{"formula": "TiPdNiIn", "sg": "#216", "xc": "M06-SX", "calculated band gap Eg [eV]": 0.00}
{"formula": "LaTi2Zn", "sg": "#99", "xc": "HSE06 hybrid DFT", "cell volume per atom [Å^3/atom]": 20.8}
{"formula": "Sn3Si7", "sg": "#119", "case": "-1.5% biaxial strain in the (001) plane", "xc": "DFT-LDA", "calculated band gap Eg [eV]": 0.00}
{"formula": "zinc-blende AlP", "sg": "F-43m", "case": "+1% uniaxial strain along [110]", "xc": "HSE06+BSE", "589 nm refractive index with excitonic contributions included": 3.105, "measured": "unstrained AlP (F-43m): refractive index 2.97 (at the band-gap photon energy)"}